Simulation summary

Magnéli phase V₅O₉(102̄) surface, terminated by half a layer of O, with 2 O and O beneath | DFT (r2SCAN) | γ_surf: 0.9 J m-2
SrB6 (Pm-3m), (110) surface, ending in half a plane of SrB2 over 2 B | DFT (r2SCAN) | γ_surf: 2.4 J m-2
Cs₃B₆H₁₂Se₄Br(112̄0) surface (P6₃mc, No. 186), Cs-terminated, with 2 H and B₂H₂Se beneath | DFT (r2SCAN) | γ_surf: 0.2 J m-2
iron pyrite (FeS₂), (100) slab, S-terminated, with Fe beneath | DFT (r2SCAN) | γ_surf: 1.2 J m-2
NaYO₂ (sodium yttrium oxide) (C2/c, No. 15), (241̄) slab, NaYO₂-terminated, with NaYO₂ beneath | DFT (r2SCAN) | γ_surf: 0.8 J m-2
MnAl (manganese aluminum) (Pmma, No. 51), (001) slab, Al-terminated, with 2 Mn beneath | DFT (r2SCAN) | γ_surf: 1.6 J m-2
SnBrCl(100) surface (Pnma, No. 62), Cl-terminated, with Sn beneath | r²SCAN+rVV10 | γ_surf: 0.2 J m-2
beta-zirconium molybdate(111̄) surface, terminated by 2 O, with O beneath | DFT (r2SCAN) | γ_surf: 0.6 J m-2
Mg3NF3 (Pm-3m), (210) surface, ending in half a plane of MgF2 over Mg2NF | DFT (r2SCAN) | γ_surf: 1.5 J m-2
NiAs-type iron monoantimonide(112̄2) surface, terminated by half a layer of Fe, with Sb, Fe and Sb beneath | DFT (r2SCAN) | γ_surf: 0.7 J m-2
GeAs₂Se₄(101̄7) surface (R3̄m, No. 166), terminated by half a layer of GeAs₂Se₂, with Se beneath | r²SCAN+rVV10 | γ_surf: 0.3 J m-2
cubic antiperovskite copper palladium nitride(110) surface, terminated by half a layer of Cu, with PdCuN beneath | DFT (r2SCAN) | γ_surf: 1.7 J m-2